Computed values

HfSn3Se4S4 (space group R3m, #160), 1/1 superlattice / MACE-MPA-0 (machine-learned potential) / formation energy -0.62 eV per atom
Sb2SSeTe, 2D sheet, bilayer, parallel stacking, Te over S / r2SCAN+D3(BJ) (remark: doubtful) / ionization energy 5.89 eV
HfMoN2 (space group P-3m1, #164) / PBE / density of states within about 0.4 eV of the Fermi level 0.342 states/eV per atom
Y2MnNiCo2 (space group Pmma), 1 + 1 superlattice / PBE (remark: doubtful: it includes the strain energy of another functional's geometry) / formation energy -0.17 eV per atom
HfSiO4 (hafnium(IV) silicate) (space group Cmmm, #65) / PBEsol / lattice constant a 6.329 Å / lattice constant b 6.501 Å / lattice constant c 2.945 Å / density 7.414 g/cm³ / mean distance to the nearest neighbour 1.848 Å / mean distance from Si to its 6 nearest neighbours 1.841 Å; vs experiment: HfSiO4 (phase not stated): density = 6.97 g/cm³
PtTeSe (space group P3m1, #156) / LDA (remark: doubtful: it includes the strain energy of another functional's geometry) / formation energy -0.42 eV per atom
Mo4S2Se5Te (space group P3m1, #156) / PBE+D3(BJ) / formation energy -0.70 eV per atom
TaNbC2 (space group P-3m1) / PBE+SOC / density of states within about 0.4 eV of the Fermi level 0.413 states/eV per atom